Computed values

r2SCAN predicts that Ba3Cu2 (space group P-3m1) has a colour CIELAB (L*) of 62, a colour CIELAB (a*) of 27, a colour CIELAB (b*) of -11 and a colour CIELAB (C*) of 29. r2SCAN+rVV10 predicts that Ba2In2Bi2Sb (space group C2/m) has a field gradient Vzz (Ba) of 4.45 ×10²¹ V/m², a field gradient's asymmetry (Ba) of 0.36, a quadrupole coupling size (Ba) of 25.4 MHz, a highest NQR line (Ba) of 13.0 MHz, a field gradient Vzz (In) of -3.58 ×10²¹ V/m² and a field gradient's asymmetry (In) of 0.14. HSE06 gives AgGaCr4S8 (space group F-43m) a calculated band gap of 1.81 eV. r2SCAN predicts that Cu3Si (tricopper silicide) (space group C2/m) has a bulk modulus of 161 GPa. r2SCAN+rVV10 shifted to the HSE06 gap predicts that NH4B5O6(OH)4·2H2O (space group Aea2) has a refractive index at 589 nm (along a) of 1.50, a refractive index at 589 nm (along b) of 1.46 and a refractive index at 589 nm (along c) of 1.45. In experiments on it, the refractive index is 1.436 (orthorhombic, at 589 nm, middle principal value) and the refractive index is 1.49 (orthorhombic, at 589 nm, greatest principal value). r2SCAN predicts that ScMgGa2 (space group P4/mmm) has a volume of 17.9 Å³/atom. r2SCAN predicts that Mn (space group Im-3m) has an electrons per atom (filled shells, Mn 3d) of 5.6 and a band centre from the Fermi level (filled shells, Mn 3d) of -3.58 eV. r2SCAN predicts that SrAgAs (space group P-62m) has an absorption of a small sphere in water (400 to 700 nm) of 7.7 μm²/μm³ and an absorption of a small sphere in water (700 to 1350 nm) of 2.2 μm²/μm³. r2SCAN+rVV10 gives FrMnAs (space group P4/nmm) a field gradient Vzz (As) of -0.30 ×10²¹ V/m², a field gradient's asymmetry (As) of 0.00, a quadrupole coupling size (As) of 2.25 MHz and a highest NQR line (As) of 1.13 MHz. r2SCAN+U predicts that Ba2FeReO6 (space group I4/mmm) has a width of hyperbolic range of 0.27 eV and a mean interband ε2 from 800 to 2500 nm of 2.5. r2SCAN gives Hf2Cr3Co (space group C2/m) a site moments (Hf) of -0.18 μB and a site moments (Co) of 1.11 μB. r2SCAN+rVV10 gives SrTe3 (space group P4/mmm) a volume of 34.7 Å³/atom. r2SCAN predicts that ScRhIrAl (space group F-43m) (remark: metallic, and in good metals electrons carry most of the heat) has a bulk over shear modulus of 1.85, a longitudinal sound speed of 5.73 km/s, a transverse sound speed of 3.21 km/s, a mean sound speed of 3.58 km/s, a Debye temperature of 433 K and a minimum lattice thermal conductivity of 1.1 W/(m K). r2SCAN gives V4MoRu (space group P4/mmm) a resistivity times mean free path along worst axis of 15.3 ×10⁻¹⁶ Ω m². r2SCAN predicts that Y3ZrIr4 (space group P4/mmm) has a width of hyperbolic range of 0.00 eV and a mean interband ε2 from 800 to 2500 nm of 44. r2SCAN+rVV10 predicts that Cs2KBP2 (space group C2/m) has an electron density of states mass of 1.0 m_e, an effective density of conduction states at 300 K of 2.7e+19 per cm³, a distance to the next conduction band of 0.37 eV, a hole mass of 9.2 m_e, a hole density of states mass of 9.9 m_e and an effective density of valence states at 300 K of 7.8e+20 per cm³. r2SCAN predicts that Au4InSn5 (space group Immm) has a states at Fermi level with spin-orbit coupling of 0.35 per eV per atom. r2SCAN gives RbPbGaF6 (space group P312) a field gradient Vzz (Ga) of 0.74 ×10²¹ V/m², a field gradient's asymmetry (Ga) of 0.00, a quadrupole coupling size (Ga) of 3.04 MHz, a highest NQR line (Ga) of 1.52 MHz, a field gradient Vzz (F) of 8.07 ×10²¹ V/m² and a field gradient's asymmetry (F) of 0.41. r2SCAN+rVV10 gives Na2TlPuBr6 (space group R3) an energy above hull of 50 meV/atom, a cohesive energy of 3.37 eV/atom, a density of 4.90 g/cm³ and a formation energy with spin-orbit coupling of -1.623 eV/atom. r2SCAN predicts that Ba2AgGe (space group P2_1/m) has a states at the Fermi level per eV per atom of its element (Ba 5d) of 0.68, a states at the Fermi level per eV per atom of its element (Ag 4d) of 0.048, a states at the Fermi level per eV per atom of its element (Ge 4s) of 0.037 and a states at the Fermi level per eV per atom of its element (Ge 4p) of 0.72. r2SCAN+rVV10 gives InGaCl3 (space group P21/c) a formation energy of -1.18 eV/atom. r2SCAN gives MgAgAu4Al2 (space group R-3m) a states at the Fermi level of 0.25 per eV per atom. r2SCAN gives Y5Se (space group Cm) a states at the Fermi level per eV per atom of its element (Y 4d) of 0.68 and a states at the Fermi level per eV per atom of its element (Se 4p) of 0.049. r2SCAN gives Y3Pd20Ge6 (space group Fm-3m) an interband ε2 (0.5 eV) of 69, an interband ε2 (0.75 eV) of 36, an interband ε2 (1 eV) of 37, an interband ε2 (1.25 eV) of 36, an interband ε2 (1.5 eV) of 27 and an interband ε2 (2 eV) of 11.